Calculated properties

Calculations on interstitial C next to a vacancy of Al in PdAl [P213] with RPBE (remark: not checked against measurements) yield a ΔE$_{f}$ relative to the most stable C site (Pd-rich limit set by E$_{f}$ = 0 for a native defect) of 0.24 eV, a ΔE$_{f}$ relative to the most stable C site (Al-rich limit set by E$_{f}$ = 0 for a native defect) of 1.69 eV and a defect formation energy relative to the lowest-energy C site, with chemical potentials halfway between their extremes of 0.97 eV.

Calculations on an O atom (bonded to 3 Ga; 2.69 Å from the defect) at an O vacancy holding one H (charge +1; as H on metal; the missing O was bonded to 3 Ga; nearest metals Ga at 1.8 Å, Ga at 2.1 Å, Ga at 2.4 Å, Ga at 3.2 Å and Ga at 3.5 Å) in amorphous Ga$_{2}$O$_{3}$ (a-Ga$_{2}$O$_{3}$) with LAK on r²SCAN geometries (remark: such values missed their lab check; a learned potential made the glass) yield a nuclear quadrupole coupling constant C_Q of ¹⁷O of 4.44 MHz.

With a mean-field microkinetic model on RPBE//rev-vdW-DF2 (worse than guessing on published processes), we obtain for HfSi by thermal ALD from HfI$_{4}$ (first pulse), SiCl$_{4}$ (second pulse) and H$_{2}$ (third pulse) on the Si-terminated HfSi(210) surface (axes b < c < a) (doses: 10 Pa for 2 s then 100 Pa for 10 s then 100 Pa for 10 s, with 5 s purges) (remark: this model missed its lab check; some by-products' volatility is assumed; no growth of HfSi; that may be false, as this functional puts deposition too far uphill) a net GPC (Hf, 100 °C) of 0.00 atoms/nm², a net GPC (Si, 100 °C) of 0.00 atoms/nm², a net GPC (Hf, 200 °C) of 0.00 atoms/nm², a net GPC (Si, 200 °C) of 0.00 atoms/nm², a net GPC (Hf, 300 °C) of 0.00 atoms/nm² and a net GPC (Si, 300 °C) of 0.00 atoms/nm².

Calculations on a surface Si atom (bonded to H, 4 Ni and Si; 0.2 Å above the adsorbate-free surface's top heavy atom) beside reacted BuSH (split into C4H9S (on Si) and H (on Si)) on clean NiSi(010) surface (indexed in Pnma with b as the shortest axis) (adsorption density 0.89 nm⁻²) with RPBE ΔSCF on r²SCAN+rVV10 geometries (remark: its lab check passed, but had no case like this; the thin slab distorts; the surface is metastable, as it has a lower form; other products may be lower) yield an E$_{B}$(Si 2p3/2) (E$_{F}$ = 0, calibrated to one experimental line) of 99.24 eV and an E$_{B}$(Si 2p3/2) − E$_{B}$(substrate Si 2p3/2) of -0.43 eV.

Calculations on the gas-phase formation of Ir(CH$_{3}$O)$_{2}$F$_{4}$ and HF from Ir(CH$_{3}$O)F$_{5}$ and CH$_{3}$OH by protonolysis with PBE0-D3(BJ)//ωB97X-D3(BJ) (remark: the same calculation in ωB97M-V missed its lab check on activation energies; one step's saddle wasn't found in DFT; strong spin-orbit coupling is left out) yield a quartet-path TS enthalpy at 298 K, elementary step 2 of 2, from separated reactants of 81.1 kJ/mol.

Calculations on the recoil ejection of RuO from the surface of O/Ru(10-10) at a coverage of 13.1 atoms/nm² (whole RuO group kicked away from the surface along its normal, ligands shared with neighbours included, 8 Ru-Ru, 2 Ru-O and 2 O-Ru surface bonds, Ru 1.59 Å below the topmost atom, 0.92 nm² slab cell at 0 K) with r²SCAN+rVV10 on r²SCAN geometries (remark: the same calculation in r2SCAN missed its lab check on differences between elements' cohesive energies) yield a frozen-fragment dissociation energy for loss of neutral RuO of 9.73 eV.

With HISS, we obtain for a vanadium-for-titanium substitution in anatase (titanium(IV) oxide) (spin magnetic moments of 0 and 1 μB in charge states +1 and 0, respectively) (remark: this method missed its lab check) a (+1/0) donor level above the valence band of 2.08 eV and a (+1/0) donor level below the conduction band of 2.38 eV.

With HSE06 on r²SCAN geometries, we obtain for an extra Mo atom in amorphous Y2O3 (mean over cells' lowest sites) (remark: not checked against measurements; a learned potential made the glass; charge or spin leaves the guest in some cells) a (+1/0) donor level above the valence band of 4.34 eV.

With r²SCAN on HSE06 geometries, we obtain for a pair made of an oxygen-for-phosphorus substitution and a zinc-for-gallium substitution (O$_{\mathrm{P}}$–Zn$_{\mathrm{Ga}}$) in gallium monophosphide (charge -1, spin 1/2, about Cs symmetry, nucleus: Ga with 3 P at 2.38 to 2.39 Å, with the most spin) (remark: this charge is never the stable one; the isotropic part lacks core polarization; in a test radical the isotropic part was over 25% off the all-electron value) a ⁶⁹Ga isotropic hyperfine coupling of 2130 MHz and an axial hyperfine coupling constant b of ⁶⁹Ga (with A∥ = a + 2b) of 73.2 MHz.

With LAK on r²SCAN geometries, we obtain for an O atom (bonded to 1 In and 2 Ga; 3.22 Å from the defect) at an O vacancy with one H 2.1 Å away (charge -1; as H on metal; the missing O was bonded to 3 Ga; the metals nearest to the vacant site are Ga at 1.7 Å, In at 1.7 Å, Ga at 2.7 Å, Ga at 3.3 Å and Ga at 3.4 Å) in amorphous indium-gallium oxide (1:1 In:Ga) (remark: such values missed their lab check; a learned potential made the glass; metals trap two of the electrons, and in HSE06 such forms are almost never as stable as charge +1; includes a lasting rearrangement of the glass) a nuclear quadrupole coupling constant C_Q of ¹⁷O of 5.37 MHz.

Calculations on a Ga atom (bonded to 5 O; to 4 O without the defect; 3.60 Å from the defect) at an O vacancy holding two H (charge 0; as two H on metals; the missing O was bonded to 2 Ga and 1 Zn; nearest metals Ga at 1.7 Å, Zn at 2.6 Å, Ga at 2.6 Å, Ga at 3.1 Å and Ga at 3.1 Å) in a-In–Ga–Zn–O with cation ratio In:Ga:Zn = 1:2:1 with LAK on r²SCAN geometries (remark: such values missed their lab check; a learned potential made the glass; includes a lasting rearrangement of the glass; the sign means little, as η is near 1) yield a ⁷¹Ga quadrupole coupling constant (C_Q) of -11.3 MHz.

With r²SCAN+rVV10, we obtain for the band of the C-C stretch of CH bonded to two C and Ru (mixed with the bend of CH bonded to two C and Ru; the lower in wavenumber of 2 such; 2 modes per cell) at the reacting site before the step O-Ru(EtCp)* + N2H4 → O-Ru(NHNH2)* + EtCpH (earlier: Ru(EtCp)(dmpd) binds at O-H and loses dmpd as Hdmpd; dmpd = 2,4-dimethylpentadienyl) on α-cristobalite SiO$_{2}$(101) slab bearing 4.9 single silanols (≡Si-OH) per square nanometer of surface (1.6 nm² supercell) (remark: such values missed their lab check in r2SCAN+rVV10) a harmonic band position averaged over modes with intensities as weights of 1381 cm^-1 and a harmonic frequency of the deuterated isotopologue (D replacing H) of 1338 cm^-1.

With r²SCAN+rVV10, we obtain for a shorted capacitor of polar (Pca21) HfO2 (001) between Co-ended CoSi2(001) electrodes (8 cation planes thick, fluorite-type CoSi2 strained to fit the film, abrupt single-domain model, polarization counted from cubic fluorite) (remark: the same calculation in HSE06 missed its lab check; the electrode is strained by up to 5.6%) a Φ$_{p}$ (P pointing toward the interface) of 1.61 eV.

With r²SCAN+rVV10 with HSE06 band edges, we obtain for an yttrium-for-aluminum substitution (Y$_{\mathrm{Al}}$) in ordered AlSb$_{0.75}$As$_{0.25}$ [P-43m] (ordered phase of the alloy, optimal growth conditions for incorporation, chemical potentials of -2.46 eV (Y) and 0 eV (Al) relative to their elemental references) (remark: not checked against measurements) a charge-state 0 formation energy (E$_{F}$ at the VB maximum) of 2.08 eV and a formation energy with the Fermi level at midgap of 2.08 eV.

With r²SCAN, we obtain for As on Ga's site next to O on As's site in zinc-blende GaAs [F-43m] (charge -1, atom: Ga with 1 O at 1.89 Å and 3 As at 2.44 to 2.56 Å, 1.9 Å from the defect) a ground-state partial charge on gallium from Bader analysis of 0.96 e and a defect-induced change in the Bader charge on gallium of 0.29 e.

Calculations on an O atom (bonded to 2 In, 1 Ga and 1 Zn; 3.01 Å from the defect) at an O vacancy with one H 3.1 Å away (charge -1; as H on metal; the missing O was bonded to 1 Ga and 2 Zn; the metals nearest to the vacant site are Zn at 1.6 Å, Ga at 1.6 Å, Zn at 2.2 Å, Zn at 2.6 Å and In at 3.3 Å) in a-In–Ga–Zn–O with cation ratio In:Ga:Zn = 2:1:1 with r²SCAN (remark: such values missed their lab check; a learned potential made the glass; the structure isn't a minimum in HSE06; it may ionize in a larger cell; metals trap two of the electrons, and in HSE06 such forms are almost never as stable as charge +1) yield a nuclear quadrupole coupling constant C_Q of ¹⁷O of 2.75 MHz and a quadrupolar asymmetry of 0.60.

With r²SCAN ΔSCF on r²SCAN+rVV10 geometries, we obtain for an O atom (bonded to H and C, and to Mo of the surface) of intact adsorbed 2,2,6,6-tetramethyl-3,5-heptanedione (enol) on clean Mo(110) (adsorption density 0.65 nm⁻²) (remark: not checked against measurements) a core-level O 1s binding-energy shift (relative to O bonded to H and C in gaseous Hthd, after adding the adsorbate-free surface's work function) of -0.09 eV, an initial-state part of the O 1s shift (relative to O bonded to H and C in gaseous Hthd, after adding the adsorbate-free surface's work function) of 2.43 eV and a final-state (screening) part of the O 1s shift (relative to O bonded to H and C in gaseous Hthd, after adding the adsorbate-free surface's work function) of -2.52 eV.

With rev-vdW-DF2, we obtain for an ordered monolayer of the carboxylic acid C7H6O2 (R-COOH → RCOO* + H*, R = phenyl, H* on a surface anion) on bare RuO$_{2}$(110) surface (molecular coverage 3.4 nm⁻², 2 per periodic cell) (remark: not checked against measurements; r2SCAN+rVV10's magnetism here may be an artefact) a work function Φ of the uncoated substrate of 5.68 eV.

Calculations on a Ga atom (bonded to 3 N at 1.93 to 1.94 Å; 2.0 Å from the defect's centre; 6.2 Å into the GaN from the interface at the Ga face (0001) of GaN) at an N vacancy (charge +1; 6.2 Å into the GaN from the interface at the N face (000-1) of GaN) in a stack of coherently strained Al$_{0.25}$Ga$_{0.75}$N on GaN(0001) with r²SCAN ΔSCF on HSE06 geometries (remark: atoms' shifts narrowly missed their lab check; one small model of the interface; the alloy is an ordered stand-in) yield a Ga 2p core-level shift relative to the mean binding energy inside defect-free GaN of 0.53 eV.

With DFT-LDA, we obtain for polar orthorhombic (Pca21) HfO2 with Sr on 6.25% of the cation sites and Mo on 6.25% of the cation sites (stress-free, one quasi-random Hf28Sr2Mo2O64 cell, uniform polarization reversal through the tetragonal structure) (remark: the same calculation in r2SCAN+rVV10 missed its lab check; real films switch at far lower fields) an intrinsic coercive field from max. dE/dP along the path, forward switching of 8.6 MV/cm and a theoretical intrinsic coercivity from the steepest slope of the polarization-reversal path, backward of 11.5 MV/cm.

With r²SCAN, we obtain for a pair made of an interstitial tungsten atom and a silicon vacancy defect (W$_{\mathrm{i}}$–Vac$_{\mathrm{Si}}$) in nickel disilicide [Fm-3m] (in a hole beside the vacant site) (remark: the real crystal may never be dilute in its defects) a relaxation volume V$_{rel}$ calculated with a supercell of 192 lattice sites of 5.0 Å³, a shortest defect–Si distance of 2.40 Å, a W–vacancy-centre distance of 2.41 Å and a Bader charge of the W defect atom of 0.17 e.

With one-shot HSE06 on r²SCAN+rVV10 orbitals and geometries, we obtain for a free-standing ZrO$_{2}$ slab (parent phase: monoclinic P21/c, orientation: (001), cation layers: 6) ((2×1) surface supercell, unpassivated, 1 Be_Zr + 1 V_O per 54 Å², dopants in the central layers) (remark: not checked against measurements; the doped film is only metastable; the k-mesh can miss a band edge) an ionization energy of the surface with the higher vacuum level of 8.92 eV, an ionisation potential referenced to the lower of the two faces' vacuum levels of 8.65 eV, an electron affinity of the surface with the higher vacuum level of 3.76 eV, an electron affinity χ at the face with the lower vacuum level of 3.50 eV and a calculated E$_{g}$ (counting any surface states) of 5.15 eV.

Calculations on a Zn atom (with a share of the trapped electrons; neighbours O at 1.99, 2.03 and 2.13 Å; nearest metal Zn at 2.63 Å; 1.54 Å from the defect) at an O vacancy (charge 0; the missing O was bonded to 1 Ga and 3 Zn; nearest metals Zn at 1.5 Å, Zn at 1.6 Å, Zn at 1.9 Å, Ga at 1.9 Å and Zn at 3.7 Å) in amorphous gallium-zinc oxide (1:1 Ga:Zn) with r²SCAN ΔSCF (remark: not checked against measurements; a learned potential made the glass) yield a XPS chemical shift ΔE$_{b}$ of the Zn 2p level relative to its mean in the defect-free film of 0.48 eV.

Calculations on P-doped ZnTe (F-43m, 6.25% of Te sites substituted, 1.1×10²¹ cm⁻³) (periodic dopant array, charge state q = 0, cell fixed to the undoped r2SCAN+rVV10 lattice, no SOC) with HSE06 on r²SCAN geometries (remark: this method missed its lab check) yield an absorption-edge blueshift of 0.370 eV, a hole Drude effective mass of 0.541 m0 and a bare free-carrier plasmon energy of 1.68 eV.

Calculations on a pair made of a chlorine-for-carbon substitution and a carbon vacancy defect (Cl$_{\mathrm{C}}$–Vac$_{\mathrm{C}}$) in 4H-carborundum [P6$_{3}$mc] (4H polytype, charge +3, on the C site with 4 Si at 1.89 Å and the C site with 4 Si at 1.88 to 1.90 Å, atom: Si with 2 C at 1.91 Å and 1 Si at 2.33 Å, 1.4 Å from the defect) with PBEsol ΔSCF on r²SCAN geometries (remark: such values missed their lab check; the frozen core may make Si's shifts 10 to 20% too large) yield a Si 2p BE shift referenced to the same crystallographic site in the pristine host of 0.82 eV and a Si 2p core-level shift with respect to the site-averaged pristine bulk value of 0.84 eV.

With PBEsol ΔSCF on r²SCAN+rVV10 geometries, we obtain for an F atom (in C5H2F6O2; bonded to C; one of 6 alike) of reacted hexafluoroacetylacetone (enol) (inserted into a surface Si-Si bond) on Si(100)-(2×1), with one NH2 and one H on each dimer, and every NH2 on the same side of the row (coverage 0.85 per nm²) (remark: its lab check passed, but had no case like this; other products may be lower) a F 1s binding energy (referenced to the vacuum level of the adsorbate-free surface, calibrated to one measured line) of 692.14 eV.

Calculations on a Ga atom (bonded to 4 O; 3.01 Å from the defect) at interstitial H (charge -1; as a hydroxyl; nearest metals Zn at 2.3 Å, Ga at 2.3 Å, In at 2.5 Å, Ga at 2.8 Å and Ga at 3.0 Å) in a-In–Ga–Zn–O with cation ratio In:Ga:Zn = 1:4:1 with LAK on r²SCAN geometries (remark: such values missed their lab check; a learned potential made the glass; metals trap two of the electrons, and in HSE06 such forms are almost never as stable as charge +1) yield a ⁷¹Ga quadrupole coupling constant (C_Q) of 15.0 MHz.

Calculations on Ge–Si bond cleavage in GeH$_{3}$-SiH$_{3}$ (a cluster model of SiGe) by NH$_{2}$O⁻ in aqueous solution (direct reaction in 1 M etchant without forming an adduct, 3 extra explicit solvent waters) with B3LYP-D4/C-PCM (remark: this method missed its lab check; ωB97M-V's barriers for Ge and SiGe are far above those from measured etch rates) yield an increase in Gibbs energy at 25 °C across the pair of points setting the barrier in ωB97M-V of 129.1 kJ/mol.

Calculations on the gas-phase ligand exchange Ni(CH2CHCH2)Cp + SiH2I2 → NiCpI + SiH2ICH2CHCH2 with r²SCAN-D4//ωB97X-D3(BJ) (remark: not checked against measurements; part of the path wasn't followed, so the barrier may be higher) yield a 298 K enthalpy of the transition structure for elementary step 2 of 2 on the singlet PES relative to infinitely separated reactants of 67.2 kJ/mol.

Calculations on atomic H on the Al-terminated NiAl(100) surface (1.5 H atoms/nm², most stable site) with RPBE on rescaled rev-vdW-DF2 geometries (remark: the same calculation in rev-vdW-DF2 missed its lab check on pure metals; the clean slab may be magnetic) yield an adsorption energy per H atom with respect to H$_{2}$ gas (negative when exothermic) of -0.45 eV.

Calculations on carbon substituting for oxygen together with added hydrogen near the amorphous Al$_{2}$O$_{3}$/amorphous InGaZnO$_{4}$ interface (depth in a-InGaZnO$_{4}$ = 1.2 Å, relative to interface 1) with r²SCAN (remark: one site in one model; includes a wider rearrangement of the stack; not checked against measurements) yield a binding energy E$_{b}$ referenced to an isolated H atom, positive for a bound state, with the defect charge unchanged at +4 of 1.30 eV and a binding energy E$_{b}$ referenced to an isolated H atom, positive for a bound state, with the defect charge unchanged at +3 of 3.40 eV.

With HSE06 ΔSCF on r²SCAN+rVV10 geometries, we obtain for an F atom (bonded to 2 Hf of the surface) of reacted F2 (split into 2 × F (on Hf)) on fluorine-terminated m-HfO$_{2}$(001) with a bridging F density of 7.6 nm⁻² (adsorption density 0.95 nm⁻²) (remark: its lab check passed, but had no case like this; one of several forms of this termination; the surface is metastable, as it has a lower form; other products may be lower) a F 1s binding energy (referenced to the vacuum level of the adsorbate-free surface, calibrated to one measured line) of 691.12 eV.